Simulation summary

Q: What does r²SCAN+rVV10 give for the reaction Si-C + HCl → Si-Cl + H-C of one molecule with one Si-C bond in organosilicate glass (SiCOH) with 25% of its bridges as Si-CH₂-Si (Si₃₂C₁₆O₄₈H₃₂ model) (average of 3 typical bonds) (remark: barely checked against measurements; the glass is a bond-switching model; probably about 0.2 eV too low, to judge by coupled cluster on molecules)?
A: The barrier height ΔE‡ relative to the infinitely separated molecule and glass is 1.66 eV and the barrier to reaction from the molecule's energetically most favourable state beside the bond is 1.94 eV.

Q: What does harmonic transition-state theory on optB88-vdW//rev-vdW-DF2 give for the decomposition of adsorbed HCO to adsorbed CH and adsorbed O on the silicon-terminated (10-11) face of hexagonal MoSi₂ (remark: the same calculation in rev-vdW-DF2 missed its lab check on barriers)?
A: The lg(k_fwd/s⁻¹) at 200 °C is 8.9, the lg(k_fwd/s⁻¹) at 300 °C is 9.6, the lg(k_fwd/s⁻¹) at 400 °C is 10.2 and the base-10 logarithm of the per-site reverse rate constant in s⁻¹ at 300 °C and unit coverages is 0.8.